First-principles data

| Crystal | Space group | Method | Remark | net magnetic moment μ [μB per atom] |
|---|---|---|---|---|
| monoclinic Ag₂CuLiS₆Si₂ | Pc | HSE | - | 0.00 |
| tetragonal As₂Fe₄₂MoSi₁₃ | I4mm | r²SCAN | the magnetic order is undecided | 1.66 |
| BeThPO4N | P21/c | r²SCAN | - | 0.00 |
| Ba3SrSn2RuO10 | P4/nmm | r²SCAN | the magnetic order is undecided | 0.12 |
| trigonal Hf₃O₈Te | P3̄ | r²SCAN | - | 0.00 |
| MgIn3Te4 | I-42m | r2SCAN+rVV10 | - | 0.00 |
| orthorhombic ordered WTe₁.₅Se₀.₅ | Cmce | r2SCAN+rVV10 | - | 0.00 |
| triclinic C₂₁Sc₁₇Ta₄Ti₄ | P1̄ | r²SCAN | the magnetic order is undecided | 0.06 |
| tetragonal La₄O₁₁Ta₂ | P4₂/n | r²SCAN | - | 0.00 |
| Sr8NiFe6RhO24 | P4/mmm | r²SCAN | - | 0.67 |
| tetragonal C₃N₂TaTi₄ | I4/mmm | r²SCAN | - | 0.00 |
| Cs3LiCu2MgTe4 | C2/m | r2SCAN+rVV10 | - | 0.00 |
| monoclinic C₂₄Ca₁₁Hf | C2/m | r2SCANh | - | 0.00 |
| hexagonal BiCaCu | P6₃/mmc | r2SCAN+rVV10 | - | 0.00 |
| orthorhombic CuKS₄Sc₂ | Cmcm | HSE | - | 0.00 |
| monoclinic CoTe₃ | P2/m | r2SCAN+rVV10 | - | 0.00 |
| defect chalcopyrite CdIn2Te4 | I-4 | r2SCAN+rVV10 | - | 0.00 |
| tetragonal Co₈Fe₆NaSb₂ | P4/mmm | r²SCAN | the magnetic order is undecided | 1.80 |
| hexagonal MgN₁₈Si₁₇Ti₃₆ | P6̄m2 | r²SCAN | - | 0.00 |
| trigonal MnO₆PdTe | P312 | r2SCAN+U | - | 0.00 |
| monoclinic H₂Hf₂O₅ | P2₁/c | r²SCAN | - | 0.00 |
| CaRh2Ga2 | I4/mmm | r²SCAN | - | 0.00 |
| orthorhombic ordered Ga₀.₂Al₀.₈As₀.₆P₀.₄ | Cmc2₁ | HSE | - | 0.00 |
| KZnHTe | P21/m | r2SCAN+rVV10 | - | 0.00 |
| Li3Fe3Ga2Se8 | P-4 | r²SCAN | the magnetic order is undecided | 0.31 |
| Mg3Ga6Al4Sn3P16 | P-43n | r²SCAN | - | 0.00 |
| monoclinic silver(I) metaphosphate | P2₁/c | r²SCAN | - | 0.00 |
| TiWMnCo3Ge3 | Pmn21 | r²SCAN | the magnetic order is undecided | 0.23 |
| orthorhombic B₄IrNb₃ | Pmmm | DFT-LDA | - | 0.00 |
| cubic BiRhSe | P2₁3 | r2SCAN+rVV10 | - | 0.00 |
| cubic InO₆Tl₃ | Ia3̄ | r²SCAN | - | 0.00 |
| Cu2Cd3Ge4S12 | I-4 | r²SCAN | - | 0.00 |